Calculated properties

Within r2SCAN meta-GGA, CaRhZn4 in Pmma is found to have a 4d-projected electron count per Rh site in the occupied bands of 9.0, a mean energy of the filled rhodium 4d states measured from the Fermi level of -2.48 eV, a 3d-projected electron count per Zn site in the occupied bands of 10 and a mean energy of the filled zinc 3d states measured from the Fermi level of -7.31 eV.

Within r2SCAN meta-GGA, Sr3CaZn in C2/m is found to have a 3d-projected electron count per Zn site in the occupied bands of 10 and a mean energy of the filled zinc 3d states measured from the Fermi level of -7.40 eV.

quaternary Heusler MnCoNiSn was studied in r2SCAN meta-GGA, where its 5s-projected electron count per Sn site in the occupied bands equals 1.4, its mean energy of the filled tin 5s states measured from the Fermi level equals -9.07 eV, its 5p-projected electron count per Sn site in the occupied bands equals 3.4 and its mean energy of the filled tin 5p states measured from the Fermi level equals -4.48 eV.

LaCeMn2Sb2O2 in P4mm was studied in r2SCAN meta-GGA, where its 4f-projected electron count per Ce site in the occupied bands equals 1.2, its occupied Ce 4f band center relative to the valence band maximum equals -0.47 eV, its 3d-projected electron count per Mn site in the occupied bands equals 5.5, its occupied Mn 3d band center relative to the valence band maximum equals -3.69 eV, its 5s-projected electron count per Sb site in the occupied bands equals 1.6 and its occupied Sb 5s band center relative to the valence band maximum equals -9.88 eV.

Within r²SCAN+rVV10, GdSbTe3 in R3m is found to have a 5s-projected electron count per Te site in the occupied bands of 1.8, an occupied Te 5s band center relative to the valence band maximum of -10.79 eV, a 5p-projected electron count per Te site in the occupied bands of 4.4 and an occupied Te 5p band center relative to the valence band maximum of -2.27 eV.

GdThAu2 in Pmn21 was studied in r2SCAN meta-GGA, where its 5d-projected electron count per Gd site in the occupied bands equals 2.1, its mean energy of the filled gadolinium 5d states measured from the Fermi level equals -2.33 eV, its 4f-projected electron count per Gd site in the occupied bands equals 7.0, its mean energy of the filled gadolinium 4f states measured from the Fermi level equals -5.73 eV, its 6d-projected electron count per Th site in the occupied bands equals 3.0 and its mean energy of the filled thorium 6d states measured from the Fermi level equals -2.43 eV.

Within r²SCAN+U, Ba2MnPdO6 in R-3m is found to have a 2p-projected electron count per O site in the occupied bands of 5.1 and an occupied O 2p band center relative to the valence band maximum of -2.54 eV.

Within r²SCAN+rVV10, RbKNbBr6 in P-31c is found to have a 4p-projected electron count per Rb site in the occupied bands of 6.0, an occupied Rb 4p band center relative to the valence band maximum of -10.94 eV, a 3p-projected electron count per K site in the occupied bands of 6.0, an occupied K 3p band center relative to the valence band maximum of -13.61 eV, a 4d-projected electron count per Nb site in the occupied bands of 3.6 and a 4p-projected electron count per Br site in the occupied bands of 5.4.